crystal  symmetry  system  functional  remark  result  expt.
monoclinic Y2I3  C2/m, No. 12  La on the Y site (9-fold site), 1 in 12  r²SCAN+D3(BJ)  -  substitution energy -0.04 eV  -
orthorhombic Nb2WGe6  C222, No. 21  -  r²SCAN+SOC  -  enthalpy of formation -0.15 eV atom⁻¹  -
tetragonal MoCr4  I4/m, No. 87  (100) surface, 9.7 Å film  PBEsol  -  DOS near E_F (about ±0.2 eV) 0.974 states/eV per atom  -
YAgPd6O8  Pm-3  neutral H interstitial, 32-atom cell, from the pure elements  r²SCAN+D3(BJ)  -  formation energy E_f 0.63 eV  -
tetragonal TiAu2  I4/mmm, No. 139  (101) surface, 9.5 Å film  vdW-DF2  doubtful: it includes the strain energy of another functional's geometry  γ_surf 1.45 J/m2  -
CuAl8  -  (100) film, about 8 Å thick ({110} on the underlying cubic axes), with Co for the outermost Al  r2SCAN  doubtful  electron work function 4.59 eV  -
triclinic ordered YSe0.25S1.75  P1, No. 1  -  HSE06  -  theoretical density 3.918 g cm⁻³; average nearest-neighbor distance ⟨d_NN⟩ 2.525 Å; unit-cell edge length a 4.935 Å; cell length b 7.876 Å; unit-cell edge length c 8.453 Å; nearest-neighbor distance averaged over S atoms 2.356 Å  -
rhombohedral Pt5Cu3  R-3m, No. 166  Pd on the Pt site (site 2 of 3), 5% Pd  HSE06  -  DOS near E_F (about ±0.4 eV) 0.449 states/eV per atom  -
cubic Hf2RuRh  Fm-3m, No. 225  Pd on the Rh site, 1 in 8  PBEsol  -  DOS near E_F (about ±0.4 eV) 0.718 states/eV per atom  -
rhombohedral Hf3Ta3Zr2V  R3, No. 146  -  r2SCAN  -  DOS near E_F (about ±0.4 eV) 1.225 states/eV per atom  -
monoclinic In2Te  C2/m, No. 12  -  MACE-MPA-0 (machine-learned potential)  -  volume per atom 32.0 Å³ per atom  -
V10Si6C  P-31m  Ta substituting for V (site 3 of 3), 1 in 20  PBEsol  -  DOS near E_F (about ±0.4 eV) 0.681 states/eV per atom  -
tetragonal CaNi4Si6  I-42m, No. 121  Zn on the Si site (8-fold site), 1 in 18  r2SCAN  -  DOS near E_F (about ±0.4 eV) 0.336 states/eV per atom  -
rhombohedral Hf2GaN  R-3m, No. 166  Ta on the Hf site, 1 in 14  optB88-vdW  -  DOS near E_F (about ±0.4 eV) 0.356 states/eV per atom  -
tetragonal WCo3Al2  P4/mmm, No. 123  (101) surface, 10.5 Å film  optB88-vdW  -  DOS near E_F (about ±0.2 eV) 0.655 states/eV per atom; spin polarisation near the Fermi level 5.19 %; maximum local spin moment 0.793 Bohr magnetons  -
hexagonal Sb2Si3S9  P63/m, No. 176  -  PBEsol  -  electron effective mass 0.70 m₀  -
CsRbCaCl4  I4mm  (100) surface, 5.3 Å film  r2SCAN  -  average nearest-neighbor distance ⟨d_NN⟩ 2.870 Å; film thickness (nucleus to nucleus) 3.290 Å; separation of the closest pair of atoms 2.654 Å  -
monoclinic AsSBr  P21/m, No. 11  2D slab, 2 layers  HISS  -  calculated E_g (direct) 2.413 eV  -
HfTiFeIr  F-43m  (110) surface, 8.8 Å film  PBEsol  -  γ_surf 2.15 J/m2  -
tetragonal Mn3N2  I4/mmm, No. 139  S on the N site, 1 in 10  PBEsol  not the ground state; doubtful  DOS near E_F (about ±0.4 eV) 0.768 states/eV per atom; spin polarisation near the Fermi level -17.27 %; total magnetic moment per cell 25.41 Bohr magnetons; maximum local spin moment 2.622 Bohr magnetons  -
hexagonal UCuGe  P-6m2, No. 187  (11-20) surface, 6.1 Å film  r2SCAN  -  electron work function 3.86 eV  -
Y3AlSe2  -  (001) film, about 13 Å thick (on the ordered crystal's own axes), with Lu for the outermost Y  r2SCAN  -  electron work function 2.92 eV  -
tetragonal MnPdP  P4/nmm, No. 129  neutral P vacancy defect, 24-atom cell  PBEsol  -  DOS near E_F (about ±0.4 eV) 0.575 states/eV per atom; spin polarisation near the Fermi level -5.85 %; total magnetic moment per cell 16.88 Bohr magnetons; maximum local spin moment 2.337 Bohr magnetons  -
tetragonal PdTl2Br2Cl4  I4/mmm, No. 139  (101) surface, 11.3 Å film  LDA  doubtful: it includes the strain energy of another functional's geometry  γ_surf 0.12 J/m2  -
Ni2Si  P-62m  -  MACE-MPA-0 (machine-learned potential)  -  bulk modulus K 194 GPa  Ni2Si (orthorhombic Pbnm, Pnma): bulk modulus = 147 GPa (x-ray diffraction)
rock-salt InN  -  Cl on the N site, 1 in 16  r2SCAN  -  unit-cell edge length a 4.754 Å; average distance from the dopant site to its 6 nearest neighbors 2.584 Å; change in average atomic volume 5.997 %  -
orthorhombic Sr2PdO4  Pbam, No. 55  -  OFR2  -  hole effective mass (harmonic mean over directions) 1.663 m₀  -
ScInSe2  R-3m  -  PBEsol  -  volume per atom 24.2 Å³ per atom  -
orthorhombic Co2GaSn3  Fmm2, No. 42  -  PET-OMat-S (machine-learned potential)  -  volume per atom 17.5 Å³ per atom  -
Ga3TeSeS  -  Al substituting for Ga (next to 1 Ga, 1 S and 2 Te) in a sheet, 16.7% Al  MVS  doubtful  valence band maximum below the vacuum level 5.95 eV  -
rhombohedral FeCoPtNi  R3m, No. 160  (11-20) surface, 3.9 Å film  EAM (force field)  -  γ_surf 2.46 J/m2  -
PbO2  Pnma  (100) surface, 16.3 Å film  HSEsol+SOC  -  valence band maximum below the vacuum level 7.88 eV  -